Simulation summary

PET-OMat-S (machine-learned potential) gives substitutional P on the C site in TiTaC2 (No. 166) (1 out of 14) a ΔE_sub of 1.44 eV. MACE-MPA-0 (machine-learned potential) predicts that Ge substituting for Sn in ilmenite-type ZnSnO3 (R-3) (1 in 8) has a ΔE_sub of 0.02 eV. PBE+D3(BJ) predicts that Sb substituting for Te in Hf2SSe2Te (P3m1) (1 in 4) has a ΔE_sub of 1.24 eV. PBEsol gives substitutional C on the N site (site 2 of 2) in β-Si3N4 (1 out of 16) a ΔE_sub of 3.81 eV. PET-OMat-S (machine-learned potential) gives substitutional In on the Al site in Ga3AlO6 (No. 146) (1 out of 4) a ΔE_sub of 4.24 eV. PBE+D3(BJ) gives substitutional As on the Te site (site 2 of 6) in InSb3Te6 (No. 160) (1 out of 24) a ΔE_sub of 0.53 eV. r2SCAN gives substitutional Zr on the Nb site in TaNbCN (No. 160) (1 out of 7) (remark: doubtful: it includes the strain energy of another functional's geometry) a ΔE_sub of -1.58 eV. rev-vdW-DF2 predicts that substitutional Cd on the Pd site (14-fold site) in TiWPd2Si4 (No. 123) (1 out of 8) (remark: doubtful: it includes the strain energy of another functional's geometry) has a ΔE_sub of 1.80 eV. MACE-MPA-0 (machine-learned potential) predicts that substitutional Hg on the Al site (site 1 of 2) in InGa3Al2N6 (No. 156) (1 out of 6) has a ΔE_sub of 5.86 eV. PBEsol gives P substituting for C (site 5 of 5) in Sn2Si3C5 (P3m1) (1 in 15) (remark: doubtful: it includes the strain energy of another functional's geometry) a ΔE_sub of 0.70 eV. LDA predicts that substitutional N on the O site in TiO2 (No. 152) (1 out of 18) (remark: doubtful: it includes the strain energy of another functional's geometry) has a ΔE_sub of 5.35 eV. PET-OMat-S (machine-learned potential) predicts that substitutional Sb on the Sn site in MgAgAs-type HfNiSn (1 out of 8) has a ΔE_sub of -0.14 eV. r²SCAN+D3(BJ) predicts that Sb substituting for Sn (site 1 of 2) in Sn3GeO8 (Immm) (1 in 6) (remark: doubtful: it includes the strain energy of another functional's geometry) has a ΔE_sub of 1.98 eV. PET-OMat-S (machine-learned potential) gives substitutional Ga on the Cd site in zincblende CdO (1 out of 16) a ΔE_sub of -2.06 eV. PBEsol gives substitutional Ge on the Ga site (site 1 of 2) in Ga3AlAs4 (No. 115) (+1% biaxial strain in the (001) plane, 1/12 doping) a ΔE_sub of 1.18 eV. PET-OMat-S (machine-learned potential) predicts that substitutional Ti on the Hf site in HfZr2CN2 (No. 107) (1 out of 5) has a ΔE_sub of 0.50 eV.